1. Fe3Sn (space group Fm-3m, cubic): PBE mean distance to the nearest neighbour 2.606 Å, lattice constant a 6.017 Å, mean distance from the Sn site to its 8 nearest neighbours 2.606 Å
2. Ti2NbVN4 (space group R3m), +3% biaxial strain in the (10-10) plane, other dimensions held: PBEsol mean distance to the nearest neighbour 2.109 Å, shortest distance from N to its first shell of neighbours 2.065 Å, longest distance from N to its first shell of neighbours 2.234 Å
3. LiMg (space group P4/mmm, tetragonal), on the lattice of LiBi: PBEsol mean distance to the nearest neighbour 3.154 Å, mean distance from the Mg site to its 12 nearest neighbours 3.203 Å
4. TaMo2B6 (space group P6/mmm, hexagonal), +3% shear strain between [11-20] and [1-100]: PBEsol mean distance to the nearest neighbour 1.954 Å, shortest distance from B to its first shell of neighbours 1.742 Å, longest distance from B to its first shell of neighbours 1.789 Å
5. HfZrSi2 (space group Pmc21), +2.4% shear strain between [001] and [010]: PBE mean distance to the nearest neighbour 2.597 Å, shortest distance from Zr to its first shell of neighbours 2.715 Å, longest distance from Zr to its first shell of neighbours 2.946 Å
6. SnPbSi (space group Cm, monoclinic), on the lattice of SnGeSi: PBE mean distance to the nearest neighbour 2.527 Å, mean distance from the Pb site to its 4 nearest neighbours 2.604 Å
7. GaAl5N3P3 (space group Cm, monoclinic), +1% biaxial strain in the (001) plane, other dimensions held: PBEsol mean distance to the nearest neighbour 2.067 Å, shortest distance from P to its first shell of neighbours 2.248 Å, longest distance from P to its first shell of neighbours 2.456 Å
8. orthorhombic cadmium metastannate, +2.25% uniaxial strain along [010], other dimensions held: r²SCAN mean distance to the nearest neighbour 2.118 Å, shortest distance from Cd to its first shell of neighbours 2.273 Å, longest distance from Cd to its first shell of neighbours 2.886 Å
9. PdNi3 (space group C2/m, monoclinic), +2.4% uniaxial strain along [001], other dimensions held: PBE mean distance to the nearest neighbour 2.519 Å, shortest distance from Pd to its first shell of neighbours 2.565 Å, longest distance from Pd to its first shell of neighbours 2.749 Å
10. YLuCl6, 2D slab, +3% biaxial strain in its plane: PBEsol mean distance to the nearest neighbour 2.598 Å, height between the outermost atoms 2.933 Å, shortest distance from Cl to its first shell of neighbours 2.591 Å, longest distance from Cl to its first shell of neighbours 2.644 Å
11. YAg3 (space group Fm-3m), on the lattice of YCd3: PBE mean distance to the nearest neighbour 3.116 Å, mean distance from the Ag site to its 8 nearest neighbours 3.116 Å
12. InSbSe3, 2D slab, on the lattice of BiSbSe3: PBEsol mean distance to the nearest neighbour 2.770 Å, height between the outermost atoms 6.403 Å, mean distance from the In site to its 6 nearest neighbours 2.806 Å
13. Pt2ZnCoO4 (space group P2/m, monoclinic), -3% biaxial strain in the (100) plane, other dimensions held: PBEsol mean distance to the nearest neighbour 1.877 Å, shortest distance from Co to its first shell of neighbours 1.832 Å, longest distance from Co to its first shell of neighbours 1.852 Å
14. BaSrNb2O6 (space group P4/mmm), -2.25% biaxial strain in the (001) plane, other dimensions held: PBEsol mean distance to the nearest neighbour 2.152 Å, shortest distance from Nb to its first shell of neighbours 1.980 Å, longest distance from Nb to its first shell of neighbours 2.055 Å
15. vanadium diselenide, 2D slab, on the lattice of NbSe2: PBE mean distance to the nearest neighbour 2.544 Å, height between the outermost atoms 3.132 Å, mean distance from the V site to its 6 nearest neighbours 2.544 Å
16. ordered CoGe0.5Si0.5 (space group P21, monoclinic), +2% uniaxial strain along [100], other dimensions held: PBEsol mean distance to the nearest neighbour 2.327 Å, shortest distance from Co to its first shell of neighbours 2.306 Å, longest distance from Co to its first shell of neighbours 2.829 Å